Simulation summary

Compound  Space group  Case  Theory  Remark  Result
Pd3 Se1  Cmcm  (110) surface, 9.1 Å film  DFT (r2SCAN)  -  mean distance to the closest neighbouring atom 2.386 Å; geometric slab thickness excluding atomic radii 8.288 Å; shortest nearest-neighbor distance 2.362 Å
AgNiS2  P63/mmc  (11-20) surface, 8.3 Å film  DFT (r2SCAN)  -  density of states within about 0.2 eV of the Fermi energy 0.462 states/eV per atom
O8 W2 Zr1  -  freestanding sheet  optPBE-vdW  -  valence band maximum below the vacuum level 9.1 eV
Au2 Ba2 Sn1  Immm  (100) surface, 4.8 Å film  HSEsol  doubtful: it includes the strain energy of another functional's geometry  surface formation energy 0.6 J m-2